First-principles data

- β-Ga2O3, oxygen divacancy, charge +1, spin 1/2, on the O site with 3 Ga at a mean 1.91 Å and the O site with 3 Ga at a mean 1.87 Å, about C1 symmetry, nucleus: Ga with 4 O at 1.83 to 1.91 Å, 5.79 Å from the atom with the most spin: PBEsol on HSE06 geometries (remark: this charge is never the stable one) ⁶⁹Ga nuclear quadrupole coupling eQV_zz/h 21.9 MHz, spin-up minus spin-down electron count in the atom's Voronoi cell 0.006 electrons
- α-GaN, Sr substituting for Ga, charge +1, spin 1, about Cs symmetry, nucleus: Ga with 4 N at 1.92 to 1.96 Å, 1.96 Å from the atom with the most spin, mean of 2 alike: r2SCAN on HSE06 geometries ⁶⁹Ga nuclear quadrupole coupling eQV_zz/h 20.4 MHz, spin-up minus spin-down electron count in the atom's Voronoi cell -0.008 electrons